GGA-PBEsol gives the band of the symmetric Si-H stretch of SiH3 bonded to Ge (one mode per cell) at the reacting site before the step SiH3* → SiH* + H2(g) (at two bonded surface atoms (Ge-SiH3 and Ge-H)) on H-terminated Si(110) (apart from the reaction site) (1.3 nm² cell) (remark: not checked against measurements) a surface-normal component of the infrared intensity per cell of 25 km/mol.

PBE0-D3(BJ)/SMD//B3LYP-D4 gives the aqueous cleavage of the Si-O bond of Si(OSiH3)2(SiH3)-OSiH3 (a cluster model of silicon's native oxide) by HF (3 further explicit waters, etchant at 1 mol/L, associative path) (remark: this method missed its lab check) a reactant-complex free energy at 25 °C, referenced to the free reactants of 35.7 kJ/mol, a relative Gibbs free energy of TS1 (Si-F bond forming and 2 H transfers, 25 °C, separated reactants set to zero) of 62.3 kJ/mol, a ΔG of the adduct intermediate with respect to the separate reactants at 25 °C of 56.2 kJ/mol, a ΔG‡ of the second TS (Si–O scission with H transfer, 25 °C) measured from the separated reactants of 58.3 kJ/mol and a relative free energy of the product complex (PC) at 25 °C, with the sum of the isolated reactants set to zero of 34.9 kJ/mol.

HSE06 (relaxed in HSE06) gives O vacancy in amorphous In–Ga–Zn–O with a cation ratio In:Ga:Zn of 2:3:1 (remark: a learned potential made the glass; not checked against measurements) a standard deviation across sites of the minimum activation energy for a single vacancy jump, in the +2 charge state of 0.48 eV.

a mean-field microkinetic model on rev-vdW-DF2 (worse than guessing on published processes) predicts that thermal ALD of RuAl on Al-terminated RuAl(100) from RuCp2, then Al(CH3)3, then H2 (doses: 10 Pa for 2 s then 100 Pa for 10 s then 100 Pa for 10 s, with 5 s purges) (remark: this model missed its lab check; the model has no sink for the precursor's carbon, so any that stays limits growth; the cycles deposit an excess of the co-reactant's metal, with solid C favoured; the co-reactant alone keeps depositing its own metal) has a net growth per cycle (GPC) of Al at 400 °C of 3.5 atoms/nm² and a net growth per cycle (GPC) of Ru at 400 °C of 0.023 atoms/nm².

ωB97X-D3(BJ) predicts that gaseous ReS2⁺ (triplet, cation of: rhenium disulfide) (remark: a ground state's spin is unsure) has a net Hirshfeld charge on the Re atom of 0.71 e, a Hirshfeld charge q(S) per atom of 0.14 e, a Hirshfeld ρs(Re) of 1.85 and an integrated spin density on each S atom (Hirshfeld partitioning) of 0.08.

r²SCAN+rVV10 gives the reaction Si2H6 → SiH2(SiH3)* + H* on amorphous Al2O3 with 7.2 OH per nm² (1.11 nm² cell) (remark: this method missed its lab check on barriers; a lower path may exist; includes a surface proton's move; one patch of a glass that a learned potential made; the saddle may be that of another motion; the slab has a lower form) an activation energy from the adsorbed state of 1.43 eV.

RPBE//r²SCAN+rVV10 predicts that the reaction O-H* + AlCl3 → O-AlCl2* + HCl (first ligand exchange) on hydroxylated h-La₂O₃(0001) with 10.0 OH/nm² (1.20 nm² cell) (remark: not checked against measurements) has an adsorption energy of the reactant before it reacts (negative values mean binding) of -2.07 eV, a reaction energy from separated reactants to separated products of -1.65 eV, a reaction energy ΔE, separated reactants → adsorbed products (before desorption) of -1.69 eV and an energy needed to release the adsorbed product into the gas phase of 0.04 eV.

r²SCAN predicts that an In atom (bonded to 5 O; to 6 O without the defect; 2.49 Å from the defect) at an O vacancy (charge 0; the missing O was bonded to 2 In, 1 Ga and 1 Zn; nearest metals In at 1.7 Å, Zn at 1.9 Å, In at 2.5 Å, Ga at 2.6 Å and Zn at 3.5 Å) in amorphous In-Ga-Zn oxide (In:Ga:Zn = 4:2:3) (remark: such values missed their lab check, which had only other elements; a learned potential made the glass; it may ionize in a larger cell) has a C_Q (e²qQ/h) of ¹¹⁵In of -212 MHz and an asymmetry ηQ of the quadrupole coupling tensor of 0.67.

HSE06 on r²SCAN+rVV10 geometries predicts that a free-standing (010) film of 6 cation layers cut from monoclinic (P21/c) Hf0.5Zr0.5O2 (Hf and Zr in alternate planes, with 2 H2O taken up on each face per 27 Å² cell) (remark: the same calculation in r2SCAN+rVV10 missed its lab check) has a surface energy σ (mean of both faces, relative to the crystal and free H2O at 0 K) of -0.10 J/m² and a ΔE_ads per H₂O vs. the bare slab (exothermic if negative) of -1.203 eV.

PBE0-D3(BJ)//ωB97X-D3(BJ) gives the reaction Ge(SiH₃)₃(g) + e⁻ → Ge(SiH₃)₂⁺(g) + SiH₃(g) + 2e⁻ (remark: not checked against measurements) a 0 K thermochemical threshold energy of 10.13 eV.

rev-vdW-DF2 predicts that the surface step CH₃C(CH)O* + O* → CH₃C(C)O* + OH* on the (0001) face of cobalt (remark: this method missed its lab check) has an activation energy Ea (reference: reactants adsorbed separately) of 1.27 eV.

ωB97M-V//ωB97X-D3(BJ) gives the gas-phase dissociation TaCl2(OEt)⁻ → TaCl2⁻ + OEt (remark: not checked against measurements; a ground state's spin is unsure; a structure keeps a stray imaginary mode) a D(0 K) of 4.18 eV.